Simulation summary

Sn5S8Se2 in C2/m, sheet, 1 layer
functional: r²SCAN+D3(BJ)-ATM
remark: doubtful
average electron effective mass: 0.42 mₑ

Rb2SbSnH in P21/m
functional: r²SCAN
average electron effective mass: 0.19 mₑ

Ba5SSe4 in Immm, no. 71
functional: HISS
remark: doubtful
average electron effective mass: 0.41 mₑ

AlAsS4 in I-4
functional: HSE
average electron effective mass: 0.78 mₑ